Computed values

When H interstitial in amorphous In-Ga-Zn-O (In:Ga:Zn = 1:3:2) (Δμ = 0 relative to ½H2, EF = CBM, sample 1 with 168 atoms) is calculated with r2SCAN (remark: a learned potential made the glass; not checked against measurements), the formation energy at the most stable site in charge state +1 is -0.97 eV and the formation energy at the most stable site in charge state -1 (hydride only at charge -1) is 0.63 eV.

We ran HISS on V_O in a-In-Ga-Zn-O (In:Ga:Zn = 4:1:1) (Δμ = 0 relative to ½O2, EF = CBM, sample 2 with 174 atoms) (remark: a learned potential made the glass; not checked against measurements; corrected for the glass's own relaxation) and found that its formation energy at the most stable site in charge state +2 is 2.96 eV.

We ran r2SCAN on oxygen vacancy in amorphous In–Zn–O (In:Zn = 1:3) (Δμ = 0 relative to ½O2, EF = CBM, sample 4 with 153 atoms) (remark: a learned potential made the glass; not checked against measurements) and found that its formation energy at the most stable site in charge state +2 is 1.80 eV and its formation energy at the most stable site in charge state 0 is 2.79 eV.

When an O vacancy in amorphous In-Ga-Zn oxide (In:Ga:Zn = 2:3:1) (174-atom sample no. 4, Fermi level at the conduction band minimum, against ½O2) is calculated with DD-PBE0 (remark: a learned potential made the glass; not checked against measurements), the formation energy at the most stable site in charge state 0 is 2.61 eV.

When interstitial H in a-InGaZnO4 at a reduced density of 4.75 g/cm³ (Δμ = 0 relative to ½H2, EF = CBM, sample 6 with 168 atoms) is calculated with HSE06 (remark: a learned potential made the glass; not checked against measurements; includes a lasting rearrangement of the glass), the minimum formation energy across sites in the -1 charge state (O–H configuration with two electrons trapped nearby) is -0.69 eV.

When interstitial H in amorphous Ga-Zn oxide (Ga:Zn = 1:1) (162-atom sample no. 2, Fermi level at the conduction band minimum, against ½H2) is calculated with HSE06 (relaxed in HSE06) (remark: a learned potential made the glass; not checked against measurements; includes a lasting rearrangement of the glass), the minimum formation energy across sites in the -1 charge state (O–H configuration with two electrons trapped nearby) is -0.32 eV.

We ran r2SCAN on oxygen vacancy in amorphous In–Ga–O (In:Ga = 1:1) (Δμ = 0 relative to ½O2, EF = CBM, sample 7 with 180 atoms) (remark: a learned potential made the glass; not checked against measurements) and found that its formation energy at the most stable site in charge state 0 is 2.48 eV.

We ran HISS on H interstitial in amorphous In-Ga-Zn-O (In:Ga:Zn = 2:1:3) (Δμ = 0 relative to ½H2, EF = CBM, sample 7 with 162 atoms) (remark: a learned potential made the glass; not checked against measurements) and found that its formation energy at the most stable site in charge state +1 is -0.74 eV and its formation energy at the most stable site in charge state -1 (hydride only at charge -1) is 0.53 eV.

We ran HISS on H interstitial in amorphous In-Ga-Zn-O (In:Ga:Zn = 2:2:1) (Δμ = 0 relative to ½H2, EF = CBM, sample 3 with 168 atoms) (remark: a learned potential made the glass; not checked against measurements; includes a lasting rearrangement of the glass) and found that its minimum formation energy across sites in the -1 charge state (O–H configuration with two electrons trapped nearby) is -0.53 eV.

We ran HSE06 on H interstitial in amorphous In-Ga-Zn-O (In:Ga:Zn = 1:1:4) (Δμ = 0 relative to ½H2, EF = CBM, sample 5 with 156 atoms) (remark: a learned potential made the glass; not checked against measurements; includes a lasting rearrangement of the glass) and found that its minimum formation energy across sites in the -1 charge state (O–H configuration with two electrons trapped nearby) is 0.11 eV.

We ran HISS on interstitial H in amorphous In-Zn oxide (In:Zn = 2:1) (168-atom sample no. 6, Fermi level at the conduction band minimum, against ½H2) (remark: a learned potential made the glass; not checked against measurements; includes a lasting rearrangement of the glass) and found that its minimum formation energy across sites in the -1 charge state (O–H configuration with two electrons trapped nearby) is 0.19 eV.

We ran r2SCAN on oxygen vacancy in amorphous In–Zn–O (In:Zn = 5:1) (Δμ = 0 relative to ½O2, EF = CBM, sample 2 with 174 atoms) (remark: a learned potential made the glass; not checked against measurements) and found that its formation energy at the most stable site in charge state +2 is 1.03 eV and its formation energy at the most stable site in charge state 0 is 2.21 eV.

We ran HSE06 on an O vacancy in amorphous In-Ga-Zn oxide (In:Ga:Zn = 3:1:1) (168-atom sample no. 4, Fermi level at the conduction band minimum, against ½O2) (remark: a learned potential made the glass; not checked against measurements) and found that its formation energy at the most stable site in charge state +2 is 1.79 eV and its formation energy at the most stable site in charge state 0 is 2.38 eV.

We ran HSE06 on V_O in a-In-Ga-Zn-O (In:Ga:Zn = 4:2:3) (averaged over samples, EF at the CBM, relative to ½O2) (remark: a learned potential made the glass; not checked against measurements) and found that its formation energy at the most stable site in charge state +2 is 1.84 eV and its formation energy at the most stable site in charge state 0 is 2.40 eV.

When V_O in a-In-Ga-Zn-O (In:Ga:Zn = 1:2:1) (Δμ = 0 relative to ½O2, EF = CBM, sample 4 with 171 atoms) is calculated with HSE06 (remark: a learned potential made the glass; not checked against measurements), the formation energy at the most stable site in charge state +2 is 2.05 eV and the formation energy at the most stable site in charge state 0 is 2.67 eV.

When oxygen vacancy in amorphous Ga–Zn–O (Ga:Zn = 2:1) (Δμ = 0 relative to ½O2, EF = CBM, sample 2 with 168 atoms) is calculated with HSE06 (remark: a learned potential made the glass; not checked against measurements), the formation energy at the most stable site in charge state +2 is 3.38 eV and the formation energy at the most stable site in charge state 0 is 2.79 eV.